DFT results

Cs2NaAsCl6 in #225 by HSE => calculated direct gap E_g^dir 4.14 eV, bandgap calculated with spin–orbit coupling (SOC) 3.93 eV
La2RhRuO8 in P-1 by HSE => calculated direct gap E_g^dir 1.28 eV
Sr2CdBiAs in #36 by HSE => calculated direct gap E_g^dir 0.76 eV, bandgap calculated with spin–orbit coupling (SOC) 0.41 eV, calculated minimum direct band gap with spin-orbit coupling 0.41 eV
Cs2Sb2OF10 in #13 by HSE => calculated direct gap E_g^dir 6.39 eV, bandgap calculated with spin–orbit coupling (SOC) 6.36 eV, calculated minimum direct band gap with spin-orbit coupling 6.39 eV
PbPu(BO3)2 in #148 by HSE => calculated direct gap E_g^dir 2.71 eV
MgMn3CrO8 in #8 by HSE => calculated direct gap E_g^dir 2.65 eV
Rb4Re6S13 in C2/c by HSE => calculated direct gap E_g^dir 2.28 eV, bandgap calculated with spin–orbit coupling (SOC) 2.12 eV, calculated minimum direct band gap with spin-orbit coupling 2.21 eV
Rb2Ac2NpS6 in #12 by HSE => calculated direct gap E_g^dir 2.83 eV
NiPd2O2(SeO4) in C2/c by HSE => calculated direct gap E_g^dir 1.00 eV
La2CdO4 in #12 by HSE => calculated direct gap E_g^dir 3.74 eV, bandgap calculated with spin–orbit coupling (SOC) 3.74 eV
MnAl2I6Br2 in #12 by r2SCAN+U+rVV10 => calculated direct gap E_g^dir 3.36 eV, bandgap calculated with spin–orbit coupling (SOC) 3.14 eV
C7H4AgBrO3 in #14 by HSE => calculated direct gap E_g^dir 3.64 eV, bandgap calculated with spin–orbit coupling (SOC) 3.58 eV